DFT results

Formula, Symmetry, Case, Theory, Remark, Specific surface energy [J m⁻²]
Y₂GaSn intermetallic, "P2₁/m, monoclinic", (201̄) surface plane, DFT-r2SCAN, -, 1.13
MgTiO₂ (magnesium titanium oxide), "P6₃/mmc, hexagonal", (101̄0) surface plane, DFT-r2SCAN, -, 1.72
Be3B13N15, R3m, (0001) surface, DFT-r2SCAN, may be polar, 2.76
Nb₁₀ZnAl₄ intermetallic, "P2/m, monoclinic", (110) surface plane, DFT-r2SCAN, -, 2.33